Computed values

With optB88-vdW//rev-vdW-DF2, we obtain for the bond-breaking step MoF₅* → MoF₄* + fluorine adatom on molybdenum (110) with a preadsorbed CO density of 10.7 nm⁻² (1.12 nm² cell) (remark: the same calculation in rev-vdW-DF2 missed its lab check on clean surfaces' barriers; any barrier to entering the layer is left out) an ETS − E(gas-phase reactant) of -1.15 eV.
Calculations on a Mn_La center in A-type lanthana (charge +2, spin 1, about C3v symmetry, nucleus: La with 7 O at 2.35 to 2.73 Å, 4.03 Å from the atom with the most spin, mean of 6 alike) with hybrid DFT (HSE06) yield a Voronoi spin population of the atom of 0.000 electrons.